{"compound": "Co2NbB2", "space_group": "I4/mmm", "method": "GAM", "average DOS within approximately ±0.2 eV of the Fermi level [states/eV per atom]": 0.704}
{"compound": "Au2AgAl", "space_group": "P4/mmm", "method": "r2SCAN+D3(BJ)", "average DOS within approximately ±0.2 eV of the Fermi level [states/eV per atom]": 0.249}
{"compound": "ZnZrSc2", "space_group": "P4/mmm", "method": "r2SCAN+rVV10", "average DOS within approximately ±0.2 eV of the Fermi level [states/eV per atom]": 0.983}
{"compound": "AgGePSe", "space_group": "R3m", "method": "OFR2", "average DOS within approximately ±0.2 eV of the Fermi level [states/eV per atom]": 0.178, "average band velocity magnitude at E_F [10⁵ m/s]": 3.479}
{"compound": "PdNb2", "space_group": "I4/mcm", "system": "with the lattice vectors of Nb2Ni", "method": "DFT (PBEsol)", "average DOS within approximately ±0.2 eV of the Fermi level [states/eV per atom]": 1.008}
{"compound": "Sn2Co", "space_group": "I4/mcm", "method": "DFT (PBEsol)", "average DOS within approximately ±0.2 eV of the Fermi level [states/eV per atom]": 0.491, "isotropically averaged Drude plasma energy [eV]": 4.532, "Drude ħω_p (ab-plane component) [eV]": 4.892, "Drude plasma energy ħω_p along the c axis [eV]": 3.709, "ρ × λ (directional average) [10⁻¹⁶ Ω m²]": 13.87, "ρλ figure of merit for basal-plane transport [10⁻¹⁶ Ω m²]": 12.08}
{"compound": "Co3Ta", "space_group": "Pmmn", "method": "DFT-LDA", "average DOS within approximately ±0.2 eV of the Fermi level [states/eV per atom]": 1.264, "spin polarization around the Fermi energy [%]": -52.03, "max. atomic spin moment m_s [μB]": 0.902}
{"compound": "ordered Sn0.5Ge0.5", "space_group": "P-6m2", "system": "[0001] axis strained uniaxially by -0.75%", "method": "optB86b-vdW", "average DOS within approximately ±0.2 eV of the Fermi level [states/eV per atom]": 0.048}
{"compound": "NiWTa2", "space_group": "P4/mmm", "method": "DFT (PBEsol)", "average DOS within approximately ±0.2 eV of the Fermi level [states/eV per atom]": 0.940, "average band velocity magnitude at E_F [10⁵ m/s]": 3.243}
{"compound": "Ga2InZnLa", "space_group": "Imm2", "system": "with the lattice vectors of LaAuInGa2", "method": "DFT (PBEsol)", "average DOS within approximately ±0.2 eV of the Fermi level [states/eV per atom]": 0.317, "isotropically averaged Drude plasma energy [eV]": 3.585, "ρ × λ (directional average) [10⁻¹⁶ Ω m²]": 26.28}
{"compound": "Zn2Al4Ca3", "space_group": "P-62m", "method": "PBEsol+SOC", "remark": "doubtful", "average DOS within approximately ±0.2 eV of the Fermi level [states/eV per atom]": 0.483}
{"compound": "BiAgCd", "space_group": "P63mc", "system": "with the lattice vectors of SrAgBi", "method": "r2SCAN meta-GGA", "average DOS within approximately ±0.2 eV of the Fermi level [states/eV per atom]": 0.244}
{"compound": "HfSi4C3Ge2", "space_group": "Cm", "method": "HSE06 hybrid DFT", "average DOS within approximately ±0.2 eV of the Fermi level [states/eV per atom]": 0.156}
{"compound": "MoTiGe2Si2", "space_group": "Amm2", "method": "r2SCAN+SOC", "average DOS within approximately ±0.2 eV of the Fermi level [states/eV per atom]": 0.391}
{"compound": "ordered LiPbP0.5Sb0.5", "space_group": "R3m", "method": "DFT (PBEsol)", "average DOS within approximately ±0.2 eV of the Fermi level [states/eV per atom]": 0.239, "single-crystal elastic constant C11 [GPa]": 33.29, "single-crystal elastic constant C12 [GPa]": 24.44, "single-crystal elastic constant C13 [GPa]": 25.23, "single-crystal elastic constant C33 [GPa]": 37.76, "single-crystal elastic constant C44 [GPa]": 0.92}
{"compound": "η-Sn4Au", "space_group": "Ccce", "system": "+1.6% [001] uniaxial strain, lateral dimensions fixed", "method": "DFT (PBEsol)", "average DOS within approximately ±0.2 eV of the Fermi level [states/eV per atom]": 0.456, "total energy per atom referenced to zero strain [meV per atom]": 1.768, "axial stress under uniaxial loading (tensile positive) [GPa]": 1.439}
{"compound": "GaTi2B6", "space_group": "R-3m", "method": "DFT (PBEsol)", "average DOS within approximately ±0.2 eV of the Fermi level [states/eV per atom]": 0.196}
{"compound": "Cd2Pb2BiAs3", "space_group": "C2", "method": "MN15-L", "average DOS within approximately ±0.2 eV of the Fermi level [states/eV per atom]": 0.073}
{"compound": "ZnV6Sb", "space_group": "Pm-3", "method": "DFT (PBEsol)", "average DOS within approximately ±0.2 eV of the Fermi level [states/eV per atom]": 1.721}
{"compound": "Ti2Hf2O", "space_group": "P-3m1", "method": "TPSS", "average DOS within approximately ±0.2 eV of the Fermi level [states/eV per atom]": 0.841}
{"compound": "VNi2AgS4", "space_group": "P-42m", "system": "[110] axis strained uniaxially by +2.4%", "method": "r2SCAN+rVV10", "average DOS within approximately ±0.2 eV of the Fermi level [states/eV per atom]": 0.492, "spin polarization around the Fermi energy [%]": -95.43, "max. atomic spin moment m_s [μB]": 0.745, "total energy per atom referenced to zero strain [meV per atom]": 0.696, "axial stress under uniaxial loading (tensile positive) [GPa]": 0.655}
{"compound": "YCu3P", "space_group": "I4mm", "system": "on the lattice of YRh3P", "method": "DFT (PBEsol)", "average DOS within approximately ±0.2 eV of the Fermi level [states/eV per atom]": 0.391, "isotropically averaged Drude plasma energy [eV]": 4.847, "Drude ħω_p (ab-plane component) [eV]": 4.343, "Drude plasma energy ħω_p along the c axis [eV]": 5.723, "ρ × λ (directional average) [10⁻¹⁶ Ω m²]": 13.31, "ρλ figure of merit for basal-plane transport [10⁻¹⁶ Ω m²]": 15.47}
{"compound": "GaAgZn2Sr", "space_group": "I4mm", "system": "with the lattice vectors of SrZn2InGa", "method": "HSEsol", "average DOS within approximately ±0.2 eV of the Fermi level [states/eV per atom]": 0.453}
{"compound": "GaPtSc", "space_group": "P-6m2", "method": "HSEsol+SOC", "average DOS within approximately ±0.2 eV of the Fermi level [states/eV per atom]": 0.433, "average band velocity magnitude at E_F [10⁵ m/s]": 5.183}